GGA-PBEsol gives cubic Rb$_{2}$AgRhF$_{6}$ (No. 225) (remark: doubtful) a ⟨ε$_{∞}$⟩ of 3.604 and a directionally averaged long-wavelength refractive index of 1.899.
GGA-PBEsol predicts that orthorhombic K$_{2}$Li$_{2}$ZrSe$_{4}$ (No. 21) has a ⟨ε$_{∞}$⟩ of 4.291 and a directionally averaged long-wavelength refractive index of 2.071.
LDA gives rhombohedral NaRhSe$_{2}$ (No. 166) (remark: doubtful) a ⟨ε$_{∞}$⟩ of 15.36 and a directionally averaged long-wavelength refractive index of 3.920.
HLE16 predicts that monoclinic In$_{3}$GaSe$_{2}$S$_{2}$ (No. 8) has a ⟨ε$_{∞}$⟩ of 7.343 and a directionally averaged long-wavelength refractive index of 2.710.
GGA-PBEsol predicts that tetragonal SrGaAlTe$_{4}$ (No. 125) (remark: doubtful) has a ⟨ε$_{∞}$⟩ of 8.970 and a directionally averaged long-wavelength refractive index of 2.995.
GGA-PBEsol gives cubic Na$_{8}$SeS$_{3}$ (No. 221) a ⟨ε$_{∞}$⟩ of 3.659, a mean phonon thermal conductivity κ$_{ph}$ at a temperature of 300 K of 3.473 W m-1 K-1, a lattice thermal conductivity (κ$_{xx}$ + κ$_{yy}$ + κ$_{zz}$)/3 at 300 K with one isotope per element of 3.491 W m-1 K-1, a directionally averaged long-wavelength refractive index of 1.913 and a Δn (n$_{e}$ − n$_{o}$) of 0.000.
GGA-PBEsol gives monoclinic BeCd$_{3}$S$_{2}$Te$_{2}$ (No. 8) (remark: doubtful) a ⟨ε$_{∞}$⟩ of 7.833 and a directionally averaged long-wavelength refractive index of 2.799.
GGA-PBEsol predicts that monoclinic KTlPbI$_{4}$ (No. 8) has a ⟨ε$_{∞}$⟩ of 5.507 and a directionally averaged long-wavelength refractive index of 2.347.
r²SCAN predicts that IrAsSe (P213) has a ⟨ε$_{∞}$⟩ of 15.17, a directionally averaged long-wavelength refractive index of 3.895 and a Δn (n$_{e}$ − n$_{o}$) of 0.000.
AM05+U predicts that gahnite (ZnAl$_{2}$O$_{4}$) (-3% biaxial strain in the (110) plane) has a ⟨ε$_{∞}$⟩ of 3.307 and a directionally averaged long-wavelength refractive index of 1.818. Measurements on unstrained ZnAl2O4 (spinel, Fd-3m) find a refractive index of 1.805 (at 589 nm).
GGA-PBEsol gives Zn₂HgBeMg₂Te₄S₂ (P1, triclinic) (remark: doubtful) a ⟨ε$_{∞}$⟩ of 7.774 and a directionally averaged long-wavelength refractive index of 2.788.
GGA-PBEsol gives B4PAs2Sb (Pmm2) (remark: doubtful) a ⟨ε$_{∞}$⟩ of 10.41 and a directionally averaged long-wavelength refractive index of 3.226.
LDA predicts that MgY2ZrN4 (I-42m) has a ⟨ε$_{∞}$⟩ of 6.520, a directionally averaged long-wavelength refractive index of 2.554 and a Δn (n$_{e}$ − n$_{o}$) of 0.056.
r2SCAN+D3(BJ)-ATM gives monoclinic Mg$_{2}$Zn$_{2}$SeTe$_{3}$ (No. 8) a ⟨ε$_{∞}$⟩ of 6.043 and a directionally averaged long-wavelength refractive index of 2.458.
GGA-PBEsol predicts that monoclinic NaHfZrN$_{3}$ (No. 12) has a ⟨ε$_{∞}$⟩ of 7.941 and a directionally averaged long-wavelength refractive index of 2.818.
r2SCAN+D3(BJ) gives Zn2GeO4 (Imma) a ⟨ε$_{∞}$⟩ of 4.082 and a directionally averaged long-wavelength refractive index of 2.021. Measurements on Zn2GeO4 (R-3) find a refractive index of 1.802 (at 589 nm, greatest principal value).
r2SCAN+D3(BJ) predicts that Au4H4SeS3 (Cm) has a ⟨ε$_{∞}$⟩ of 6.013 and a directionally averaged long-wavelength refractive index of 2.452.
GGA-PBEsol predicts that triclinic Zn$_{3}$CdIn$_{2}$P$_{2}$N$_{8}$ (No. 1) (remark: doubtful) has a ⟨ε$_{∞}$⟩ of 6.101 and a directionally averaged long-wavelength refractive index of 2.470.
r²SCAN predicts that Mg2Ge3O8 (C2/m) has a ⟨ε$_{∞}$⟩ of 3.284 and a directionally averaged long-wavelength refractive index of 1.812.
GGA-PBEsol predicts that YAuS2 (P2/m) (remark: doubtful) has a ⟨ε$_{∞}$⟩ of 9.914 and a directionally averaged long-wavelength refractive index of 3.149.
GGA-PBEsol gives trigonal BeCd$_{2}$Te$_{3}$ (No. 156) (remark: doubtful) a ⟨ε$_{∞}$⟩ of 8.482 and a directionally averaged long-wavelength refractive index of 2.912.
r²SCAN gives BeCdGeS₄ (I-4) a ⟨ε$_{∞}$⟩ of 5.605, a directionally averaged long-wavelength refractive index of 2.368 and a Δn (n$_{e}$ − n$_{o}$) of -0.031.
GGA-PBEsol gives tetragonal HfTiN$_{2}$O (No. 107) (-0.8% biaxial strain in the (110) plane) (remark: doubtful) a ⟨ε$_{∞}$⟩ of 7.526 and a directionally averaged long-wavelength refractive index of 2.743.
r²SCAN predicts that monoclinic YTl$_{2}$BiSe$_{2}$S$_{2}$ (No. 10) has a ⟨ε$_{∞}$⟩ of 10.15 and a directionally averaged long-wavelength refractive index of 3.186.